DFT results

Q: What does DFT-PBEsol give for CdZnSi2O6 [R3] (+1.5% [1-100] uniaxial strain)?
A: The strain energy is 1.965 meV/atom and the uniaxial stress (+ tensile, − compressive) is 4.289 GPa.

Q: What does DFT-PBE give for Al2NP [P3m1] (+2.4% [1-100] uniaxial strain)?
A: The strain energy is 4.047 meV/atom and the uniaxial stress (+ tensile, − compressive) is 3.608 GPa.

Task: estimate the PET-OMAD-S (machine-learned potential) result for Cd7S5Se2 [I-4m2] (shear strain of +1.12% between the [001] and [110] directions).
Answer: strain energy 0.233 meV/atom and shear stress τ 0.258 GPa

Q: What does GFN1-xTB (tight binding) give for Co3NiSi8 [Cmmm] (-1.6% biaxial strain in the (001) plane)?
A: The strain energy is 4.852 meV/atom and the average in-plane stress (σxx + σyy)/2 (tensile > 0) is -3.840 GPa.